Calculated properties

compound, space group, system, theory, remark, effective mass of electrons [m₀]
tetragonal Li₂BeSnSe₄, I-4, -, SG4, -, 0.29
triclinic C₁₁H₂₄Cl₆Ga₂Te₂, P-1, -, HSE06+D3, -, 2.15
Pb2FeAsO6, Fm-3m, -, DFT (r2SCAN), not the ground state, 0.61
RbNbCl6, C2/m, -, hybrid DFT (HSE06), doubtful, 2.19
rhombohedral In₃GaSe₃S, R3m, -, DFT (LDA), -, 0.08
h-BN, P63/mmc, -1.5% biaxial strain in the (0001) plane, MS2, -, 0.53
C8H18N2Te4, C2/m, -, r2SCAN+D3(BJ), -, 1.29
tetragonal Al₄SnSiTe₂, I-4, with the lattice vectors of Al₄SnSiSe₂, mBEEF, -, 0.31